We ran r2SCAN meta-GGA on La2Rh4AgSb3 (space group P-4m2) and found that its E_f is -0.82 eV/atom.
We ran r2SCAN+rVV10 on C11H12N2O4S (space group P-1) and found that its splitting of the top two valence bands is 0.19 eV.
When ordered Cs0.25Rb0.25Na0.5Br (space group P2/m) is calculated with r2SCAN+rVV10, the E_f is -1.86 eV/atom.
When CuGeNiSr (space group R3m) is calculated with r2SCAN meta-GGA, the resistivity × MFP, worst axis is 117 ×10⁻¹⁶ Ω m².
When AlBF2O3Ra (space group P6_3/m) is calculated with r2SCAN meta-GGA, the effective hole mass parallel to the ab plane is 4.5 m0 and the m*h,∥c is 23 m0.
We ran r2SCAN meta-GGA on In4LaMgPd2 (space group Amm2) and found that its resistivity × MFP, worst axis is 23.9 ×10⁻¹⁶ Ω m².
We ran HSE06 hybrid DFT on Br8Ca3Li2 (space group Cmce) and found that its theoretical minimum direct band gap is 5.80 eV and its theoretical band gap with SOC is 5.72 eV.
When AgBiIn4Se8 (space group R3m) is calculated with r2SCAN+rVV10, the Pugh's ductility index (B/G) is 4.44, the longitudinal wave velocity is 3.54 km s⁻¹, the transverse sound velocity is 1.47 km s⁻¹, the mean sound velocity vm is 1.67 km s⁻¹, the θD is 165 K and the κL,min is 0.40 W m-1 K-1.
We ran r2SCAN meta-GGA on Li3NpSe6Ti2 (space group C2/m) and found that its DOS-weighted average of E − EF over occupied Se 4p states is -3.28 eV.
We ran r2SCAN meta-GGA on CaMgPdGa2 (space group Imm2) and found that its intensity reflection coefficient at 450 nm is 55 %, its intensity reflection coefficient at 550 nm is 60 %, its intensity reflection coefficient at 633 nm is 64 % and its intensity reflection coefficient at 650 nm is 65 %.
We ran r2SCAN meta-GGA on La5Ge2Te (space group I4/mcm) and found that its magnetic moment per atom is 0.36 μ_B/atom.
When CrRh6Ta (space group P4/mmm) is calculated with r2SCAN meta-GGA, the Rh–Rh nearest-neighbor distance is 2.68 Å, the shortest Cr–Rh distance is 2.69 Å and the shortest Ta–Rh distance is 2.71 Å.
When La5Cu2Zn (space group I4/mcm) is calculated with r2SCAN meta-GGA (remark: metallic, and in good metals electrons carry most of the heat), the Pugh's ductility index (B/G) is 2.76, the longitudinal wave velocity is 2.97 km s⁻¹, the transverse sound velocity is 1.47 km s⁻¹, the mean sound velocity vm is 1.65 km s⁻¹, the θD is 162 K and the κL,min is 0.36 W m-1 K-1.
We ran r2SCAN meta-GGA on V4Co2N (space group Fd-3m) and found that its average Bader volume per V atom is 10.1 Å3, its average Bader volume per Co atom is 14.0 Å3 and its average Bader volume per N atom is 9.8 Å3.
When CaCu2Ga5 (space group Immm) is calculated with r2SCAN meta-GGA, the shear modulus μ is 42.3 GPa, the Young's modulus E is 107 GPa, the Poisson coefficient is 0.27, the D_calc is 6.29 g/cc, the bulk modulus (K) is 76.9 GPa and the universal elastic anisotropy (AU) is 0.19.
We ran r2SCAN meta-GGA on Au2InPd8 (space group C2/m) and found that its Re(ε) at 633 nm is -10 and its ε″(633 nm) is 18.
We ran r2SCAN meta-GGA on Sn6SrY (space group P4/mmm) and found that its K0 is 54 GPa.
When AuIn (space group Cmcm) is calculated with r2SCAN meta-GGA, the hyperbolic bandwidth is 0.00 eV and the average imaginary part of the interband relative permittivity (800–2500 nm) is 49.
We ran r2SCAN+U shifted to the HSE06 gap on Ni2O4Zn (space group P1) and found that its theoretical optical absorption onset relative to Eg is 0.35 eV, its direct absorption onset at α = 10 μm⁻¹ is 1.70 eV, its α_dir(589 nm) is 23 per μm and its maximum theoretical PV efficiency for a 0.5-micrometer-thick absorber (direct absorption only) is 24.7 %.
We ran r2SCAN meta-GGA on In3Mg3PdRh2 (space group P-62m) and found that its size of the In NMR quadrupolar coupling CQ is 129 MHz and its maximum indium nuclear quadrupole resonance (NQR) frequency is 20.7 MHz.
When CeF6Fr2Tl (space group Fm-3m) is calculated with r2SCAN+U, the E_f is -3.28 eV/atom.
When La6PSb2Se3 (space group C2/m) is calculated with r2SCAN+rVV10, the resistivity × MFP, worst axis is 35.5 ×10⁻¹⁶ Ω m².
When C10H7ClO (space group Pna2_1) is calculated with r2SCAN+rVV10, the E_f is -0.13 eV/atom.
We ran r2SCAN meta-GGA on Hf3IrNi2 (space group Cmmm) and found that its interband ε2 at 3 eV is 11 and its interband ε2 at 5 eV is 12.
When Ba2Sb2Zn (space group Cmc2_1) is calculated with r2SCAN+rVV10, the electron m* (∥ a) is 0.22 m0, the me* along c is 0.40 m0 and the b-axis electron effective mass is 0.54 m0.
When CoNi5 (space group P-6m2) is calculated with r2SCAN meta-GGA, the local magnetic moment on Co is 2.02 μB.
When KMoCl6 (space group Cm) is calculated with r2SCAN+U+rVV10, the ΔE to next VB (same spin) is 0.31 eV.
When CaMg2F6 (space group C2/m) is calculated with r2SCAN meta-GGA, the Pugh's ductility index (B/G) is 2.08, the longitudinal wave velocity is 6.42 km s⁻¹, the transverse sound velocity is 3.48 km s⁻¹, the mean sound velocity vm is 3.88 km s⁻¹, the θD is 491 K and the κL,min is 1.3 W m-1 K-1.
We ran r2SCAN meta-GGA on In5RhTi (space group P4/mmm) and found that its Ti 3d electron count per atom (filled states) is 3.0, its DOS-weighted average of E − EF over occupied Ti 3d states is -1.51 eV, its Rh 4d electron count per atom (filled states) is 8.5, its DOS-weighted average of E − EF over occupied Rh 4d states is -2.68 eV, its In 5s electron count per atom (filled states) is 1.0 and its DOS-weighted average of E − EF over occupied In 5s states is -6.25 eV.
We ran r2SCAN+rVV10 on Cs3LaNd2Se6 (space group C2/m) and found that its density-of-states mass of conduction electrons is 1.3 m0, its effective DOS Nc (T = 300 K) is 3.5e+19 per cm³, its ΔE to next CB is 0.33 eV, its effective hole mass is 0.90 m0, its mdh* is 1.7 m0 and its effective density of states at the valence band edge at room temperature is 5.8e+19 per cm³.
We ran r2SCAN meta-GGA on B2Co2Nb (space group I4/mmm) (remark: metallic, and in good metals electrons carry most of the heat) and found that its electronic contribution to the thermal conductivity at room temperature (Wiedemann–Franz law) is 55 W m-1 K-1, its Pugh's ductility index (B/G) is 1.55, its longitudinal wave velocity is 8.31 km s⁻¹, its transverse sound velocity is 4.89 km s⁻¹, its mean sound velocity vm is 5.42 km s⁻¹, its θD is 760 K and its κL,min is 2.2 W m-1 K-1.
We ran r2SCAN meta-GGA on NaCaTmF6 (space group P3) and found that its density-of-states mass of conduction electrons is 0.57 m0, its effective DOS Nc (T = 300 K) is 1.1e+19 per cm³, its ΔE to next CB is 0.89 eV, its effective hole mass is 8.5 m0, its mdh* is 23 m0 and its effective density of states at the valence band edge at room temperature is 2.8e+21 per cm³.